{"compound": "gas-phase reaction Al(CH3CH(CH3)O)(CH3)2 + Si(NH2)4 → Al(CH3CH(CH3)O)(CH3)(NH2) + Si(CH3)(NH2)3", "system": "second reactant: a molecular model of an amino group; surface modeled: silicon nitride", "method": "ωB97X-D3(BJ)", "length of the first reactant's aluminum–carbon bond undergoing reaction [angstrom]": 1.95, "Al–C Mayer bond order in the first reactant (reacting bond)": 1.08, "q_Hirshfeld(Al) in the first reactant [e]": 0.61, "Si–N bond length (reacting bond, second reactant) [angstrom]": 1.72, "Mayer bond order of the second reactant's reacting silicon–nitrogen bond": 1.18, "Hirshfeld charge on Si in the second reactant [e]": 0.46}
{"compound": "a-InGaZnO (In:Ga:Zn = 1:3:2)", "system": "Ga atom (bonded to 4 O at 1.80 to 1.86 Å) (the higher in coupling of 2 such), defect-free, melt-quenched sample 4", "method": "r2SCAN", "remark": "such values missed their lab check; a learned potential made the glass", "⁷¹Ga quadrupolar coupling constant C_Q [MHz]": 19.9, "quadrupolar asymmetry parameter ηQ": 0.58}
{"compound": "Langmuir–Hinshelwood step cyclo[C(CHCH2)CHCHCHCH](a) + O(a) → cyclo[C(CHCH)CHCHCHCH](a) + OH(a) over Mo(110)", "method": "optB88-vdW//rev-vdW-DF2", "remark": "the same calculation in rev-vdW-DF2 missed its lab check", "reaction barrier referenced to the separately adsorbed reactants [eV]": 1.40}
{"compound": "gas-phase dissociation GeH3Et → GeH3 + C2H5", "method": "ωB97M-V//ωB97X-D3(BJ)", "remark": "not checked against measurements", "energy required to break the bond at T = 0 K [eV]": 3.14}
{"compound": "isolated neutral Ca–Ge atom pair", "system": "collision: head-on, energy: CM frame, electronic state: lowest found", "method": "scalar-relativistic r2SCAN", "remark": "not checked against measurements", "closest-approach distance at 1000 eV [angstrom]": 0.525, "closest-approach distance at 3000 eV [angstrom]": 0.3574}
{"compound": "a-Si3N4 with 4.3 NH2/nm² and 4.3 NH/nm²", "system": "reaction N-H* + HfCp(NMe2)3 → N-Hf(C5H5)(NMe2)2* + HNMe2 (HfCp(NMe2)3 = (cyclopentadienyl)tris(dimethylamido)hafnium) at a full inhibitor layer of CF3COOH (bound by CF3COOH + NH2* → C2O2F3* + NH3; 3.4 per nm²), 1.16 nm² supercell", "method": "HSE06-D3(BJ)//r2SCAN+rVV10", "remark": "not checked against measurements; from a constrained structure, not a true saddle; its edge-sharing tetrahedra may be unusually reactive; one patch of a glass that a learned potential made; the slab has a lower form", "ΔE‡ relative to the separated reactants [eV]": 2.31, "reaction barrier from the adsorbed state [eV]": 2.90, "shift of the transition-state energy by the inhibitor, inhibited less uninhibited surface, each at its best site [eV]": 2.90}
{"compound": "peracetic acid oxidation of the Ge–Ge bond of the Ge model cluster Ge(GeH3)(OH)2–GeH3 in water", "system": "microsolvated by 3 additional H2O, c(etchant) = 1 mol/L, oxidation in multiple steps", "method": "B3LYP-D4/C-PCM", "remark": "this method missed its lab check; ωB97M-V's barriers for Ge and SiGe are far above those from measured etch rates", "increase in Gibbs energy at 25 °C across the pair of points setting the barrier in ωB97M-V [kJ mol⁻¹]": 89.1}
{"compound": "the reaction cyclo[CH2CH2CH2CH2CHCH]* → cyclo[CH2CH2CH2CHCHCH]* + H* on Al-terminated γ-TiAl(110)", "method": "harmonic transition-state theory on RPBE//rev-vdW-DF2", "log10 of the reverse rate constant in s⁻¹ at 300 °C, per site at unit coverages": 2.7, "base-10 logarithm of the reactive sticking coefficient at 300 °C": -16.5}
{"compound": "amorphous Si2N2O with 1.7 NH2, 3.4 OH and 3.4 NH per nm²", "system": "etch step (*NH)2(*O)Si(OH) + HF(g) + H2O(g) → (*NH)(*O)SiF(OH) + *NH2 + H2O(g) (HF breaking the Si-N back bond, with H2O as the proton's relay), at the Si that starts bonded to O at 1.62, O at 1.66, N at 1.70 and N at 1.73 Å, whose 1.73 Å bond breaks, 1.18 nm² cell", "method": "transition-state theory on RPBE//r2SCAN+rVV10", "remark": "r2SCAN+rVV10 missed its lab check on barriers; its edge-sharing tetrahedra may be unusually reactive; one patch of a glass that a learned potential made; one site of one small amorphous model; the surface is metastable, as it has a lower form", "log₁₀ of the surface reaction rate constant k (s⁻¹) from the adsorbed state at 25 °C": -12.7, "log₁₀ of the surface reaction rate constant k (s⁻¹) from the adsorbed state at 250 °C": -2.6, "log₁₀ of the surface reaction rate constant k (s⁻¹) from the adsorbed state at 600 °C": 2.8}
{"compound": "a free-standing (100) film of 6 cation layers cut from brookite (Pbca) TiO2", "system": "indexed on a 9.2 × 5.4 × 5.1 Å cell, with 1 × (O added as a peroxide) on each face per 28 Å² cell", "method": "r2SCAN+rVV10", "remark": "not checked against measurements", "average metal–oxygen bond distance for surface O bonded to 2 cations [angstrom]": 1.83, "average Bader charge of 2-fold coordinated surface O [e]": -1.03, "average metal–oxygen bond distance for surface O bonded to 3 cations [angstrom]": 1.94, "average Bader charge of 3-fold coordinated surface O [e]": -1.16, "mean bond length of peroxide O bound to 2 cations (at the surface) [Å]": 2.02, "mean Bader charge of peroxide O bound to 2 cations (at the surface) [e]": -0.56}
{"compound": "a-InGaZnO (In:Ga:Zn = 2:1:1)", "system": "O atom (bonded to 3 In and 1 Zn; 3.17 Å from the defect) at an O vacancy (charge 0; the missing O was bonded to 3 In and 1 Zn; nearest metals In at 1.8 Å, In at 2.0 Å, Zn at 2.1 Å, In at 2.6 Å and Ga at 3.3 Å)", "method": "HSE06 on r2SCAN geometries", "remark": "such values missed their lab check; a learned potential made the glass", "C_Q(¹⁷O) [MHz]": 2.39}
{"compound": "Al3Sc", "space_group": "Pm-3m", "system": "Ti on Al's site at the superlattice intrinsic stacking fault on (111), with a shift of 1/3[-1-12]", "method": "r2SCAN", "QTAIM charge of Ti in the site adjacent to the fault plane [e]": 0.65, "nearest-neighbour distance of Ti at the site closest to the fault plane [angstrom]": 2.817, "Bader charge on Ti in the bulk-like region far from the fault [e]": 0.70, "shortest interatomic distance to Ti at a site far from the fault [angstrom]": 2.856, "ΔV_rel at a site remote from the fault plane [Å3]": 5.8}